First-principles data

r2SCAN gives Zn at the Σ11 (113)[1-10] symmetric tilt grain boundary of fcc Cu (solute coverage of one atom per 0.85 nm²) (remark: only its sign was checked against measurements) a change in Griffith work of interfacial separation per solute atom (Rice-Wang, negative if embrittling), solute at the energetically preferred site on either fracture surface of -0.24 eV and a ΔW_sep (solute at its lowest-energy fracture-surface site) of -0.05 J m⁻².
PBEsol gives Zr at a Σ17(530)[001] STGB of bcc Mo (solute coverage of one atom per 0.87 nm²) (remark: only its sign in r2SCAN was checked against measurements) a change in Griffith work of interfacial separation per solute atom (Rice-Wang, negative if embrittling), solute at the energetically preferred site on either fracture surface of -0.60 eV.
RPBE predicts that Ge solute at the (10-11)[1-210] symmetrical tilt grain boundary in hcp Ru (solute coverage of one atom per 0.66 nm²) (remark: only its sign in r2SCAN was checked against measurements) has a Rice-Wang change in work of separation per solute atom, solute left in its as-cleaved position (negative if embrittling) of -1.19 eV.
RPBE predicts that substitutional B on Si sites at the (011) twin boundary of MnP-type NiSi (solute coverage of one atom per 0.66 nm²) (remark: not checked against measurements) has a change in Griffith work of interfacial separation per solute atom (Rice-Wang, negative if embrittling), solute at the energetically preferred site on either fracture surface of -0.61 eV.
RPBE gives Al at the Σ11 (113)[1-10] symmetric tilt grain boundary of fcc Ir (solute coverage of one atom per 0.86 nm²) (remark: only its sign in r2SCAN was checked against measurements) a Rice-Wang change in work of separation per solute atom, solute left in its as-cleaved position (negative if embrittling) of -0.18 eV.
RPBE predicts that interstitial C at the metastable form of the coincidence interface of tetragonal MoSi2(110) with O-terminated α-quartz SiO2(0001) (areal solute density 1/1.59 nm⁻², commensurate 9:7 surface cells, θ = 19°, ε(SiO2) = 4.4%, 4%) (remark: the same calculation in r2SCAN missed its lab check; an idealized interface, with no sites tried inside the SiO2; the partner has distorted; the clean interface may be only metastable; the conductor would break within itself first; the fracture surfaces are metastable; the bare oxygen-rich face may have a lower form) has a Rice-Wang strengthening energy per solute atom (positive = strengthening, negative = embrittling), solute remaining on the MoSi2 surface of 0.42 eV.
r2SCAN gives interstitial carbon at the coincidence boundary between the (110) face of tetragonal WSi2 and the Ti-terminated TiN(111) surface (areal solute density 1/0.71 nm⁻², commensurate 4:9 surface cells, θ = 0.2°, ε(TiN) = 1.2%, 0.4%) (remark: this method missed its lab check; an idealized interface, with no sites tried inside the TiN; the conductor would break within itself first) a Rice-Wang strengthening energy per solute atom (positive = strengthening, negative = embrittling), solute remaining on the WSi2 surface of -0.87 eV and an areal change in work of separation caused by the solute (negative if embrittling), solute on the WSi2 fracture surface of -0.20 J m⁻².
r2SCAN predicts that oxygen interstitial solute in the (112)[1-10] symmetric tilt grain boundary of MoSi2 with the C11b structure (solute coverage of one atom per 0.82 nm²) (remark: not checked against measurements) has a Rice-Wang change in work of separation per solute atom, solute left in its as-cleaved position (negative if embrittling) of -1.95 eV, a change in the Griffith work of interfacial separation due to the solute (solute left at the site where cleavage finds it) of -0.38 J m⁻² and an interstitial-solute surface segregation energy, bulk MoSi2 reference, as-cleaved solute position (negative for favorable segregation) of -3.84 eV.
r2SCAN predicts that cobalt at the Σ7 (321)[-111] symmetric tilt grain boundary in fcc rhodium (solute coverage of one atom per 0.81 nm²) (remark: only its sign was checked against measurements; the host has moments that may be an artifact) has a change in Griffith work of interfacial separation per solute atom (Rice-Wang, negative if embrittling), solute at the energetically preferred site on either fracture surface of -0.20 eV and a ΔW_sep (solute at its lowest-energy fracture-surface site) of -0.04 J m⁻².
r2SCAN gives S at a Si site of the [001] Σ5 (310) symmetric tilt grain boundary in C1 (CaF2-type) NiSi2 (solute coverage of one atom per 0.92 nm²) (remark: not checked against measurements; the fracture surfaces are metastable; the cut leaves faces that lie above the crystal's plain ones) a Rice-Wang change in work of separation per solute atom, solute left in its as-cleaved position (negative if embrittling) of -0.84 eV, a change in the Griffith work of interfacial separation due to the solute (solute left at the site where cleavage finds it) of -0.15 J m⁻² and a FS segregation energy of the solute from a substitutional site in bulk NiSi2, solute remaining at the site exposed by cleavage (negative = bound) of -1.92 eV.
PBEsol predicts that boron interstitial at the coincident-site interface joining Al3Sc(111) to the Ta-terminated WC-type TaN(0001) face (areal solute density 1/0.87 nm⁻², commensurate 1:4 surface cells, θ = 0°, ε(TaN) = -1.6%, -1.6%) (remark: the same calculation in r2SCAN missed its lab check; an idealized interface, with no sites tried inside the TaN; the conductor would break within itself first) has a Rice-Wang strengthening energy per solute atom (positive = strengthening, negative = embrittling), solute remaining on the TaN surface of -0.09 eV.
PBEsol predicts that Cl-for-Al substitution at the Σ9 (221)[1-10] STGB of CsCl-type NiAl (solute coverage of one atom per 0.74 nm²) (remark: not checked against measurements; the cut leaves faces that lie above the crystal's plain ones) has a change in Griffith work of interfacial separation per solute atom (Rice-Wang, negative if embrittling), solute at the energetically preferred site on either fracture surface of -3.67 eV.